First-principles data

compound  space group  functional  spin splitting ΔE_VB [meV]  spin-splitting parameter α of the valence band [eV Å]  CB spin splitting [meV]  linear spin-splitting coefficient of the conduction band [eV Å]
C10H18CaO5  No. 2  r2SCAN+SOC  0.00  0.00  0.00  0.00
As2Te3O11  No. 2  r2SCAN+SOC  0.00  0.00  0.00  0.00